According to MACE-MPA-0 (machine-learned potential), Au₇Si (Fm3̄m, No. 225) (remark: without LO-TO splitting) has a highest optical phonon frequency at Γ of 139 cm-1.
According to SevenNet-0 (machine-learned potential), PdTa (P4/nmm, No. 129) (remark: without LO-TO splitting) has a highest optical phonon frequency at Γ of 188 cm-1.
According to hybrid DFT (HSE06), Br₆LiNaSn₂ (R3, No. 146) (at the lattice parameters of NaLiSn₂Cl₆) (remark: without LO-TO splitting) has a highest optical phonon frequency at Γ of 236 cm-1.
At the MACE-MPA-0 (machine-learned potential) level, C₂Ge₂MoTa₃ (P3m1, No. 156) (remark: without LO-TO splitting) shows a highest optical phonon frequency at Γ of 546 cm-1.
According to DFT-PBEsol, BaPd2Au (R-3m) (remark: without LO-TO splitting) has a highest optical phonon frequency at Γ of 179 cm-1.
According to Stillinger-Weber (force field), HgSeTe₄Zn₄ (Cm, No. 8) (ε_biax = +1.5% in the (001) plane, all other strains zero) (remark: without LO-TO splitting) has a highest optical phonon frequency at Γ of 295 cm-1.
At the SevenNet-0 (machine-learned potential) level, Na2PdF3Br (Amm2) (remark: without LO-TO splitting) shows a highest optical phonon frequency at Γ of 470 cm-1.
At the DFT (r2SCAN) level, AuTa (P4/nmm, No. 129) (+2.4% axial strain along [100] at fixed cross-section) (remark: without LO-TO splitting) shows a highest optical phonon frequency at Γ of 176 cm-1.
At the DFT (r2SCAN) level, Pb₃S₂Te (P3̄m1, No. 164) (remark: without LO-TO splitting) shows a highest optical phonon frequency at Γ of 222 cm-1.
At the GFN1-xTB (tight binding) level, HgPb₃SeTe₃ (Amm2, No. 38) (remark: doubtful: it relaxed to a cell whose proportions differ from the given one's by over 8%; without LO-TO splitting) shows a highest optical phonon frequency at Γ of 172 cm-1.
According to DFT (LDA), L12 Rh₃V (+2.4% axial strain along [001] at fixed cross-section) (remark: without LO-TO splitting) has a highest optical phonon frequency at Γ of 231 cm-1.
According to PET-MAD-S 1.6 (machine-learned potential), AlPdRhZn (P4mm, No. 99) (+3% axial strain along [110] at fixed cross-section) (remark: without LO-TO splitting) has a highest optical phonon frequency at Γ of 316 cm-1.